Computed values

* H⁺ release from [Ga(NH3)(H2O)5]³⁺ to form [Ga(NH3)(OH)(H2O)4]²⁺ in aqueous solution: ωB97M-V/SMD//B3LYP-D4 with no outer waters and a literature proton hydration energy (remark: this method missed its lab check; the method's mean absolute error on like measurements is 4.1 log units) pK_a at 25 °C -4.6, standard reaction free energy ΔG° at 25 °C -26.1 kJ mol⁻¹
* reaction [Ge(C3H2O4)(OH)3(H2O)]⁻(aq) ⇌ [Ge(C3H2O4)(OH)4]²⁻(aq) + H⁺(aq), ligand, in any protonation state: malonate: LC-ωPBE-D3(BJ)/SMD//B3LYP-D4 with no outer waters and a literature proton hydration energy (remark: the same calculation in ωB97M-V/SMD missed its lab check; the method's mean absolute error on like measurements is 4.1 log units) pK_a at 25 °C 6.9